- third transition state for cleavage of the W–O bond in the WO3 cluster model WO2(OH)-OWO2OH by H2PO4⁻ in aqueous solution, 3 further explicit waters, etchant at 1 mol/L, a path on which the metal first binds the new group; at this point: W-O breaks: B3LYP-D4/C-PCM W(central)–O(leaving) bond length 2.877 angstrom, imaginary frequency (absolute value) 59 cm-1
- 3rd TS of W-O scission in WO3 wet etching (etchant H3PO4, water solvent, cluster model WO2(OH)-OWO2OH), no further explicit waters, etchant at 1 mol/L, a path on which the metal first binds the new group; at this point: W-O breaks: B3LYP-D4/C-PCM W(central)–O(leaving) bond length 3.088 angstrom, imaginary frequency (absolute value) 78 cm-1
- gas-phase proton-transfer reaction W(OH)3Br2 + H2O → W(OH)4Br + HBr: ωB97X-D3(BJ) W–O internuclear separation for the new bond in the first-listed product 1.89 angstrom, Mayer bond order between the newly bonded W and O atoms in the first product 1.15, q_Hirshfeld(W) in product 1 0.76 e, new H–Br bond length in the second product 1.42 angstrom, Mayer bond order (MBO) of the newly formed H–Br bond in the second product 0.99